Calculated properties

| Formula | Space group | Method | Remark | Result |
|---|---|---|---|---|
| Li2CrO2 | Immm | r2SCAN+rVV10 | - | largest atomic magnetic moment 2.81 Bohr magnetons; magnetization 0.00 T; energy change from FM to the most stable non-FM ordering -220.5 meV per magnetic atom |
| Mn7ZrO12 | Immm | DFT-r2SCAN | - | largest atomic magnetic moment 4.04 Bohr magnetons; magnetization 1.10 T; unsigned degree of spin polarisation at EF 99 %; energy change from FM to the most stable non-FM ordering -15 meV per magnetic atom |
| CuCrSe2 | #160 | DFT-r2SCAN | - | largest atomic magnetic moment 2.95 Bohr magnetons; magnetization 0.00 T; energy change from FM to the most stable non-FM ordering -3 meV per magnetic atom |
| TiVSn | #107 | DFT-r2SCAN | - | largest atomic magnetic moment 1.51 Bohr magnetons; magnetization 0.23 T; unsigned degree of spin polarisation at EF 96 %; energy change from FM to the most stable non-FM ordering 56 meV per magnetic atom |
| Fe4PdP | #164 | DFT-r2SCAN | - | largest atomic magnetic moment 2.98 Bohr magnetons; magnetization 1.76 T; unsigned degree of spin polarisation at EF 10 %; energy change from FM to the most stable non-FM ordering 95 meV per magnetic atom |
| UAu2Al2 | #129 | DFT-r2SCAN | - | largest atomic magnetic moment 2.67 Bohr magnetons; magnetization 0.00 T; unsigned degree of spin polarisation at EF 0.0 %; energy change from FM to the most stable non-FM ordering -36 meV per magnetic atom |
| CsCr3S5 | C2/m | DFT-PBE | - | largest atomic magnetic moment 2.66 Bohr magnetons; magnetization 0.00 T; energy change from FM to the most stable non-FM ordering -39 meV per magnetic atom |
| Nd2O2I | #139 | DFT-r2SCAN | 4f moments left out | largest atomic magnetic moment 0.09 Bohr magnetons |